Relaxed structures from a DFT study of Cr on Ga's site at the As core of the Lomer edge dislocation in GaAs (F-43m)

They can include metastable forms and reference structures, such as a clean host or a free molecule. Learned potentials proposed many of the starting structures, and made any amorphous part.

The defect in the dipole's cell (As280CrGa279, charge +1, net moment 4 μB), relaxed in r2SCAN:
560
Lattice="19.9079 -20.1493 -2.0116 19.9108 20.1493 1.9971 0 0 16.0337" pbc="T T T"
Ga 19.958 -17.999 -0.01
As 22.051 -16.563 -0.013
As 18.087 -16.497 -0.011
Ga 24.443 -12.287 -0.014
Ga 20.455 -12.247 -0.012
Ga 16.557 -12.14 -0.011
Ga 12.637 -11.976 -0.008
As 26.516 -10.891 -0.012
As 18.542 -10.752 -0.011
As 22.465 -10.812 -0.012
As 10.619 -10.67 -0.005
As 14.644 -10.674 -0.01
Ga 8.621 -6.673 -0.001
Ga 12.604 -6.674 -0.01
Ga 16.513 -6.563 -0.011
Ga 20.386 -6.477 -0.011
Ga 24.401 -6.464 -0.009
Ga 28.496 -6.387 -0.015
Ga 32.56 -6.386 -0.013
As 10.617 -5.366 -0.004
As 6.716 -5.226 -0.001
As 14.514 -5.225 -0.007
As 18.369 -5.036 -0.008
As 22.329 -5.026 -0.007
As 26.371 -4.974 0.002
As 34.684 -4.974 0.001
Ga 9.392 -1.244 -0.005
Ga 11.825 -1.247 -0.001
Ga 5.549 -0.824 -0.003
Ga 15.674 -0.824 -0.005
Ga 1.542 -0.74 -0.003
Ga 19.69 -0.74 -0.007
Ga 23.723 -0.694 -0.006
Ga 37.334 -0.693 -0.013
Ga 27.765 -0.61 0.016
Ga 33.294 -0.609 0.015
As 30.527 -4.901 0.071
As 19.563 -19.396 1.995
Ga 18.303 -15.088 1.994
Ga 22.267 -15.141 1.992
As 20.339 -13.668 1.992
As 24.354 -13.741 1.991
As 16.481 -13.514 1.994
Ga 18.547 -9.36 1.993
Ga 22.473 -9.366 1.992
Ga 26.513 -9.399 1.993
Ga 10.617 -9.329 1.999
Ga 14.64 -9.33 1.993
As 8.606 -8.014 2.003
As 12.631 -8.015 1.996
As 16.59 -7.931 1.995
As 20.484 -7.899 1.994
As 24.476 -7.93 1.993
As 28.512 -7.889 1.993
Ga 10.606 -4.036 2
Ga 6.834 -3.865 2.005
Ga 14.387 -3.865 1.995
Ga 18.161 -3.626 1.995
Ga 22.123 -3.593 1.995
Ga 26.209 -3.484 1.993
Ga 34.85 -3.483 1.992
Cr 30.533 -3.245 1.993
As 8.785 -2.52 1.997
As 12.437 -2.521 2.006
As 5.115 -2.214 2.001
As 16.111 -2.213 2
As 20.041 -2.143 1.998
As 24.033 -2.111 1.996
As 37.023 -2.111 1.989
As 28.159 -1.991 1.992
As 32.901 -1.988 1.993
Ga 8.188 1.906 1.998
Ga 13.034 1.904 2.004
Ga 4.06 2.099 2
Ga 17.169 2.095 2.001
Ga 21.186 2.148 1.999
Ga 25.117 2.22 1.997
Ga 35.942 2.222 1.988
Ga 28.8 2.676 1.993
Ga 32.259 2.677 1.992
As 10.615 3.101 2.001
As 6.247 3.462 1.997
As 14.984 3.456 2.005
As 19.091 3.581 2.003
As 23.06 3.649 2
As 26.775 3.934 1.995
As 34.283 3.936 1.99
As 30.529 4.281 1.992
Ga 8.606 7.716 1.999
Ga 12.631 7.715 2
Ga 16.7 7.858 2.002
Ga 20.689 7.898 2.002
Ga 24.59 8.008 1.998
Ga 28.511 8.172 1.994
As 10.619 9.236 2
As 14.628 9.257 2.001
As 18.679 9.332 2.003
As 22.603 9.394 2
As 26.504 9.474 1.998
Ga 24.628 13.584 1.999
Ga 16.746 13.685 2.002
Ga 20.758 13.671 1.999
As 18.816 15.122 2
As 22.774 15.11 1.997
As 30.53 -4.9 3.914
Ga 19.955 -18 3.999
As 22.049 -16.564 3.996
As 18.085 -16.498 4.001
Ga 24.443 -12.287 3.996
Ga 20.454 -12.247 3.997
Ga 16.556 -12.14 3.999
Ga 12.637 -11.976 4.001
As 26.516 -10.891 3.997
As 18.541 -10.752 3.998
As 22.465 -10.812 3.996
As 10.619 -10.669 4.003
As 14.644 -10.674 3.999
Ga 8.621 -6.673 4.008
Ga 12.604 -6.674 3.999
Ga 16.514 -6.563 3.998
Ga 20.387 -6.477 3.998
Ga 24.402 -6.463 3.995
Ga 28.498 -6.386 3.999
Ga 32.561 -6.387 4.001
As 10.617 -5.366 4.004
As 6.716 -5.226 4.008
As 14.514 -5.225 4.002
As 18.369 -5.036 4
As 22.33 -5.026 3.997
As 26.372 -4.973 3.984
As 34.684 -4.974 3.983
Ga 9.392 -1.244 4.003
Ga 11.825 -1.247 4.008
Ga 5.549 -0.824 4.006
Ga 15.674 -0.823 4.004
Ga 1.543 -0.74 4.007
Ga 19.69 -0.74 4.002
Ga 23.723 -0.694 3.998
Ga 37.335 -0.693 3.992
Ga 27.766 -0.611 3.97
Ga 33.296 -0.607 3.969
As 7.746 0.523 4.001
As 13.48 0.518 4.01
As 3.678 0.696 4.004
As 17.553 0.693 4.006
As 21.581 0.751 4.004
As 25.597 0.845 4.007
As 35.463 0.848 3.999
As 29.282 1.332 3.993
As 31.778 1.334 3.993
Ga 10.617 4.632 4.005
Ga 6.411 4.907 4.003
Ga 14.82 4.903 4.008
Ga 18.874 5.004 4.007
Ga 22.843 5.058 4.006
Ga 26.681 5.304 3.999
Ga 34.378 5.306 3.993
Ga 30.53 5.577 3.996
As 8.585 6.208 4.004
As 12.649 6.207 4.006
As 16.788 6.402 4.008
As 20.806 6.476 4.008
As 24.667 6.633 4.003
As 28.52 6.841 3.999
As 32.539 6.841 3.994
Ga 10.62 10.746 4.005
Ga 14.635 10.75 4.005
Ga 18.672 10.78 4.006
Ga 22.597 10.787 4.005
Ga 26.504 10.819 4.002
As 16.67 12.217 4.005
As 20.66 12.246 4.004
As 24.554 12.216 4.003
As 12.635 12.26 4.005
Ga 22.978 16.522 4.001
Ga 19.024 16.557 4.002
As 21.102 18.006 3.999
Ga 30.532 -3.401 5.931
As 19.549 -19.401 6.002
Ga 18.302 -15.09 6.005
Ga 22.265 -15.142 6.001
As 20.337 -13.668 6.002
As 24.353 -13.742 6
As 16.48 -13.515 6.003
Ga 18.547 -9.36 6.002
Ga 22.472 -9.366 6
Ga 26.509 -9.401 6.003
Ga 10.617 -9.328 6.007
Ga 14.64 -9.33 6.002
As 8.606 -8.014 6.012
As 12.631 -8.014 6.004
As 16.59 -7.931 6.003
As 20.484 -7.899 6.002
As 24.476 -7.929 5.999
As 28.511 -7.89 6.001
Ga 10.606 -4.036 6.008
Ga 6.83 -3.865 6.013
Ga 14.389 -3.864 6.004
Ga 18.17 -3.625 6.003
Ga 22.145 -3.595 6
Ga 26.239 -3.523 5.989
Ga 34.82 -3.524 5.987
As 8.783 -2.52 6.005
As 12.438 -2.522 6.015
As 5.109 -2.215 6.009
As 16.117 -2.214 6.008
As 20.056 -2.145 6.005
As 24.068 -2.115 6
As 36.987 -2.114 5.994
As 28.226 -2.017 5.976
As 32.834 -2.017 5.974
Ga 8.187 1.906 6.007
Ga 13.035 1.903 6.013
Ga 4.059 2.098 6.009
Ga 17.171 2.094 6.01
Ga 21.189 2.147 6.009
Ga 25.12 2.216 6.01
Ga 35.94 2.219 6.002
Ga 28.797 2.677 5.99
Ga 32.262 2.677 5.989
As 10.615 3.101 6.01
As 6.245 3.462 6.006
As 14.985 3.455 6.014
As 19.094 3.58 6.012
As 23.063 3.647 6.012
As 26.774 3.935 6.003
As 34.285 3.936 5.998
As 30.529 4.279 6
Ga 8.606 7.716 6.009
Ga 12.631 7.716 6.011
Ga 16.7 7.858 6.012
Ga 20.69 7.898 6.012
Ga 24.59 8.008 6.007
Ga 28.511 8.173 6.003
As 10.619 9.236 6.009
As 14.629 9.257 6.011
As 18.679 9.332 6.011
As 22.604 9.394 6.009
As 26.504 9.475 6.007
Ga 24.628 13.584 6.008
Ga 16.746 13.685 6.006
Ga 20.758 13.671 6.008
As 18.816 15.122 6.004
As 22.774 15.11 6.005
Ga 19.948 -18.004 8.006
As 22.044 -16.567 8.004
As 18.073 -16.508 8.005
Ga 24.442 -12.288 8.005
Ga 20.455 -12.246 8.005
Ga 16.555 -12.14 8.007
Ga 12.637 -11.976 8.009
As 26.516 -10.891 8.007
As 18.541 -10.752 8.006
As 22.465 -10.811 8.004
As 10.619 -10.668 8.012
As 14.644 -10.674 8.007
Ga 8.621 -6.672 8.016
Ga 12.605 -6.673 8.007
Ga 16.515 -6.562 8.007
Ga 20.388 -6.476 8.006
Ga 24.396 -6.469 8.004
Ga 28.478 -6.385 7.998
Ga 32.579 -6.386 7.999
As 10.616 -5.366 8.013
As 6.715 -5.225 8.016
As 14.515 -5.224 8.01
As 18.371 -5.035 8.008
As 22.333 -5.025 8.006
As 26.369 -4.974 8.001
As 34.687 -4.975 8
As 30.529 -4.856 7.987
Ga 9.391 -1.244 8.012
Ga 11.825 -1.247 8.016
Ga 5.544 -0.824 8.014
Ga 15.679 -0.824 8.012
Ga 1.532 -0.742 8.014
Ga 19.701 -0.742 8.01
Ga 23.743 -0.701 8.005
Ga 37.314 -0.699 7.999
Ga 27.836 -0.634 7.992
Ga 33.224 -0.633 7.99
As 7.743 0.521 8.009
As 13.483 0.517 8.018
As 3.671 0.694 8.012
As 17.56 0.691 8.014
As 21.595 0.746 8.011
As 25.632 0.822 8.007
As 35.426 0.824 7.998
As 29.285 1.345 8.001
As 31.773 1.345 8
Ga 10.617 4.631 8.014
Ga 6.41 4.907 8.012
Ga 14.822 4.902 8.017
Ga 18.876 5.003 8.016
Ga 22.845 5.056 8.016
Ga 26.683 5.305 8.007
Ga 34.376 5.306 8.001
Ga 30.53 5.575 8.004
As 8.585 6.207 8.013
As 12.65 6.206 8.015
As 16.789 6.401 8.018
As 20.808 6.475 8.017
As 24.668 6.633 8.011
As 28.521 6.841 8.007
As 32.538 6.841 8.003
Ga 10.62 10.743 8.015
Ga 14.638 10.747 8.017
Ga 18.673 10.78 8.014
Ga 22.597 10.787 8.013
Ga 26.505 10.819 8.011
As 16.671 12.218 8.011
As 20.66 12.246 8.012
As 24.554 12.216 8.012
As 12.636 12.258 8.013
Ga 22.969 16.522 8.009
Ga 19.001 16.554 8.007
As 21.086 18.004 8.006
As 19.549 -19.401 10.011
Ga 18.301 -15.09 10.006
Ga 22.264 -15.144 10.007
As 20.337 -13.669 10.007
As 24.351 -13.744 10.007
As 16.48 -13.515 10.01
Ga 18.548 -9.359 10.01
Ga 22.472 -9.367 10.009
Ga 26.512 -9.396 10.009
Ga 10.617 -9.328 10.016
Ga 14.64 -9.33 10.01
As 8.606 -8.014 10.02
As 12.631 -8.014 10.013
As 16.591 -7.93 10.011
As 20.485 -7.898 10.011
As 24.476 -7.928 10.01
As 28.519 -7.876 10.009
Ga 10.606 -4.036 10.016
Ga 6.83 -3.864 10.022
Ga 14.39 -3.864 10.012
Ga 18.173 -3.625 10.012
Ga 22.148 -3.596 10.012
Ga 26.238 -3.526 10.01
Ga 34.82 -3.526 10.009
Ga 30.53 -3.371 10.01
As 8.783 -2.52 10.013
As 12.438 -2.522 10.023
As 5.107 -2.215 10.018
As 16.119 -2.214 10.017
As 20.059 -2.146 10.014
As 24.072 -2.115 10.012
As 36.982 -2.116 10.006
As 28.233 -2.023 10.01
As 32.825 -2.023 10.009
Ga 8.185 1.904 10.015
Ga 13.037 1.902 10.02
Ga 4.054 2.096 10.017
Ga 17.175 2.093 10.018
Ga 21.196 2.143 10.015
Ga 25.136 2.201 10.014
Ga 35.922 2.204 10.005
Ga 28.796 2.676 10.01
Ga 32.262 2.677 10.009
As 10.615 3.099 10.018
As 6.242 3.46 10.014
As 14.988 3.453 10.022
As 19.099 3.577 10.02
As 23.073 3.639 10.017
As 26.775 3.935 10.012
As 34.283 3.936 10.006
As 30.529 4.277 10.009
Ga 8.606 7.715 10.018
Ga 12.631 7.714 10.019
Ga 16.702 7.857 10.022
Ga 20.69 7.899 10.019
Ga 24.591 8.008 10.015
Ga 28.511 8.173 10.011
As 10.619 9.236 10.018
As 14.629 9.256 10.02
As 18.679 9.332 10.019
As 22.604 9.394 10.017
As 26.504 9.475 10.015
Ga 24.627 13.585 10.016
Ga 16.752 13.679 10.015
Ga 20.757 13.671 10.016
As 18.813 15.123 10.013
As 22.772 15.111 10.014
Ga 19.955 -18.001 12.013
As 22.048 -16.565 12.011
As 18.084 -16.499 12.01
Ga 24.441 -12.288 12.01
Ga 20.454 -12.248 12.012
Ga 16.556 -12.14 12.014
Ga 12.637 -11.976 12.017
As 26.516 -10.891 12.011
As 18.541 -10.752 12.014
As 22.465 -10.812 12.012
As 10.619 -10.669 12.02
As 14.644 -10.674 12.014
Ga 8.621 -6.672 12.024
Ga 12.605 -6.673 12.016
Ga 16.515 -6.562 12.015
Ga 20.388 -6.476 12.015
Ga 24.396 -6.469 12.016
Ga 28.478 -6.385 12.021
Ga 32.579 -6.386 12.021
As 10.616 -5.366 12.021
As 6.715 -5.225 12.024
As 14.515 -5.224 12.018
As 18.371 -5.036 12.017
As 22.332 -5.025 12.017
As 26.368 -4.974 12.019
As 34.687 -4.975 12.018
As 30.529 -4.857 12.033
Ga 9.391 -1.244 12.02
Ga 11.825 -1.247 12.024
Ga 5.543 -0.824 12.022
Ga 15.679 -0.824 12.02
Ga 1.532 -0.743 12.023
Ga 19.701 -0.743 12.019
Ga 23.743 -0.701 12.02
Ga 37.314 -0.699 12.013
Ga 27.836 -0.634 12.029
Ga 33.223 -0.633 12.027
As 7.743 0.521 12.018
As 13.483 0.517 12.027
As 3.671 0.694 12.021
As 17.56 0.691 12.023
As 21.595 0.746 12.02
As 25.632 0.822 12.02
As 35.426 0.823 12.012
As 29.285 1.345 12.018
As 31.773 1.345 12.017
Ga 10.617 4.63 12.021
Ga 6.409 4.905 12.019
Ga 14.822 4.901 12.024
Ga 18.877 5.001 12.022
Ga 22.845 5.056 12.018
Ga 26.683 5.305 12.017
Ga 34.376 5.306 12.011
Ga 30.53 5.575 12.014
As 8.585 6.206 12.02
As 12.65 6.205 12.022
As 16.791 6.399 12.024
As 20.808 6.475 12.022
As 24.668 6.632 12.019
As 28.521 6.84 12.015
As 32.538 6.841 12.01
Ga 10.62 10.744 12.021
Ga 14.636 10.752 12.022
Ga 18.673 10.779 12.023
Ga 22.597 10.787 12.021
Ga 26.504 10.82 12.019
As 16.67 12.219 12.021
As 20.659 12.247 12.02
As 24.554 12.216 12.02
As 12.629 12.272 12.022
Ga 22.966 16.522 12.018
Ga 18.998 16.552 12.019
As 21.083 18.003 12.016
As 19.563 -19.396 14.019
Ga 18.303 -15.088 14.017
Ga 22.267 -15.141 14.016
As 20.338 -13.668 14.016
As 24.354 -13.741 14.015
As 16.481 -13.514 14.019
Ga 18.547 -9.36 14.018
Ga 22.472 -9.367 14.017
Ga 26.508 -9.402 14.014
Ga 10.617 -9.329 14.024
Ga 14.64 -9.33 14.018
As 8.606 -8.014 14.028
As 12.631 -8.015 14.021
As 16.59 -7.931 14.019
As 20.484 -7.9 14.019
As 24.475 -7.929 14.02
As 28.51 -7.891 14.017
Ga 10.606 -4.036 14.025
Ga 6.83 -3.865 14.03
Ga 14.389 -3.864 14.021
Ga 18.17 -3.625 14.021
Ga 22.145 -3.595 14.023
Ga 26.239 -3.524 14.032
Ga 34.82 -3.524 14.03
As 8.783 -2.52 14.022
As 12.438 -2.522 14.031
As 5.109 -2.215 14.026
As 16.117 -2.214 14.025
As 20.056 -2.145 14.024
As 24.068 -2.115 14.025
As 36.987 -2.115 14.019
As 28.225 -2.017 14.045
As 32.833 -2.017 14.044
Ga 8.187 1.905 14.023
Ga 13.035 1.902 14.028
Ga 4.058 2.097 14.024
Ga 17.171 2.094 14.025
Ga 21.189 2.146 14.023
Ga 25.12 2.216 14.017
Ga 35.939 2.218 14.008
Ga 28.797 2.677 14.029
Ga 32.262 2.677 14.028
As 10.615 3.099 14.026
As 6.245 3.461 14.022
As 14.986 3.454 14.03
As 19.094 3.579 14.027
As 23.062 3.647 14.021
As 26.774 3.935 14.02
As 34.284 3.936 14.015
As 30.529 4.279 14.018
Ga 8.605 7.714 14.024
Ga 12.631 7.714 14.025
Ga 16.702 7.857 14.026
Ga 20.69 7.897 14.026
Ga 24.59 8.008 14.023
Ga 28.511 8.172 14.019
As 10.619 9.235 14.024
As 14.629 9.256 14.024
As 18.679 9.332 14.027
As 22.604 9.393 14.025
As 26.504 9.474 14.023
Ga 24.627 13.585 14.024
Ga 16.752 13.679 14.027
Ga 20.757 13.671 14.025
As 18.813 15.122 14.024
As 22.772 15.111 14.023
Ga 30.531 -3.401 14.088
As 7.746 0.522 16.026
As 13.48 0.518 16.035
As 3.678 0.696 16.029
As 17.553 0.693 16.031
As 21.581 0.751 16.028
As 25.596 0.846 16.02
As 35.462 0.847 16.012
As 29.281 1.333 16.025
As 31.777 1.333 16.025
Ga 10.617 4.631 16.029
Ga 6.41 4.907 16.027
Ga 14.821 4.902 16.032
Ga 18.875 5.003 16.031
Ga 22.843 5.058 16.028
Ga 26.681 5.304 16.025
Ga 34.378 5.306 16.019
Ga 30.53 5.577 16.022
As 8.585 6.208 16.028
As 12.649 6.207 16.03
As 16.788 6.402 16.032
As 20.806 6.476 16.031
As 24.667 6.633 16.027
As 28.519 6.841 16.023
As 32.539 6.841 16.019
Ga 10.62 10.742 16.028
Ga 14.638 10.747 16.028
Ga 18.673 10.779 16.031
Ga 22.597 10.786 16.029
Ga 26.505 10.819 16.027
As 16.67 12.218 16.032
As 20.66 12.246 16.029
As 24.554 12.216 16.028
As 12.636 12.259 16.03
Ga 22.968 16.522 16.027
Ga 19.001 16.554 16.03
As 21.086 18.004 16.025
